{"compound": "Al4ZnCdO8", "space_group": "#216", "method": "CAM-B3LYP", "calculated smallest direct gap [eV]": 8.360}
{"compound": "BiMn2", "space_group": "#129", "method": "r²SCAN", "remark": "not the ground state; doubtful", "shear modulus (Hill average) [GPa]": 27.81, "Young's modulus (Hill average) [GPa]": 70.66, "elastic constant C11 [GPa]": 92.00, "elastic constant C12 [GPa]": 43.57, "elastic constant C13 [GPa]": 26.79, "elastic constant C33 [GPa]": 85.91}
{"compound": "AlGaNP", "space_group": "#156", "system": "at 1.5 GPa", "method": "r²SCAN", "calculated band gap [eV]": 0.00}
{"compound": "PbGeSi4", "space_group": "P3m1", "method": "PBEsol", "bulk modulus [GPa]": 68}
{"compound": "CaBa2Te3", "space_group": "#164", "method": "PET-OMAD-S (machine-learned potential)", "bulk modulus [GPa]": 34}
{"compound": "Ir3RuSc4", "space_group": "#139", "method": "vdW-DF", "remark": "doubtful: it includes the strain energy of another functional's geometry", "formation energy [eV/atom]": -1.04}
{"compound": "Ga4P3As", "space_group": "#156", "system": "+0.5% isotropic strain within the (11-20) plane", "method": "SCAN+rVV10", "calculated smallest direct gap [eV]": 1.289}
{"compound": "BaSrAlGe", "space_group": "Amm2", "method": "HSE12s", "remark": "without LO-TO splitting", "highest zone-center phonon [cm-1]": 261}
{"compound": "AlInCu2Ni2Ti2", "space_group": "#115", "method": "PBEsol", "elastic constant C33 [GPa]": 198.0, "elastic constant C44 [GPa]": 97.25, "Poisson's ratio (Hill average)": 0.327, "longitudinal speed of sound in a polycrystal [km/s]": 5.682, "transverse speed of sound in a polycrystal [km/s]": 2.880, "elastic Debye temperature [K]": 404.1}
{"compound": "Al3GaN4", "space_group": "#115", "system": "+1% isotropic strain within the (100) plane", "method": "PBEsol", "remark": "without LO-TO splitting", "highest zone-center phonon [cm-1]": 800}
{"compound": "Ba3SrNb2O9", "space_group": "P-3m1", "method": "G0W0+BSE", "binding energy of the lowest direct exciton [eV]": 0.733, "energy of the lowest bright exciton [eV]": 4.521, "refractive index at 589 nm with excitons": 2.133}
{"compound": "WHf4", "space_group": "#87", "method": "GAM", "density of states within about 0.2 eV of the Fermi level [states/eV per atom]": 1.451}